Computed values

crystal, space group, theory, remark, result
In2AuBi3, Cm, r2SCAN, -, atomic volume 28.5 Å³ per atom
TaMoN2, "Pmm2, #25", MACE-MPA-0 (machine-learned potential), -, compression modulus 418 GPa
VRu, "Cmmm, #65", SevenNet-l3i5 (machine-learned potential), doubtful; without LO-TO splitting, highest-frequency Γ mode without LO–TO splitting 222 cm^-1
SrAg2Au, "R3m, #160", r2SCAN+SOC, -, average DOS within approximately ±0.2 eV of the Fermi level 0.319 states/eV per atom; mean Fermi velocity ⟨vF⟩ 7.851 10⁵ m/s